Ru(0001)-p(2×2)-O (θ = 1/4, hcp sites), C atom (bonded to 2 H, N and C; C-N 1.40 Å, C-C 1.52 Å; one of 3 alike) of intact adsorbed Hf(NEt2)4, surface concentration Γ = 0.57 nm⁻²; RPBE ΔSCF on r2SCAN+rVV10 geometries (remark: its lab check passed, but had no case like this); C 1s core-level binding energy (CLBE, Fermi-level reference, aligned to one measured peak) 285.12 eV
F-terminated monoclinic HfO2(001) (7.6 bridging F/nm²), C atom (bonded to H and 2 C; one of 3 alike) of intact adsorbed pyridine, surface concentration Γ = 0.95 nm⁻²; PBEsol ΔSCF on r2SCAN+rVV10 geometries (remark: its lab check passed, but had no case like this; one of several forms of this termination; the surface is metastable, as it has a lower form); C 1s binding energy (referenced to the vacuum level of the adsorbate-free surface, calibrated to one measured line) 291.20 eV